First-principles data

ordered Ta0.5Nb0.5Pd (space group #123) by MS0 -> formation energy from the elements -0.39 eV atom⁻¹
TaRu2Si (space group #123), on the lattice of WRu2Si by DFT-PBEsol -> density of states within about 0.2 eV of the Fermi energy 0.715 states/eV per atom, Fermi velocity averaged over the Fermi surface 4.925 10⁵ m/s, direction-averaged Drude plasma frequency 6.632 eV, Drude plasma frequency for light polarized in the basal plane 7.437 eV, bare c-axis plasma frequency ω_p,c 4.619 eV, directionally averaged resistivity–mean free path product 6.933 10⁻¹⁶ Ω m²